Computed values

LaPd3Pt2 [P6/mmm]
functional: DFT (PBE)
remark: doubtful: it includes the strain energy of another functional's geometry
ΔE_mix vs. P6/mmm LaPd5 and P6/mmm LaPt5: 16.53 meV atom⁻¹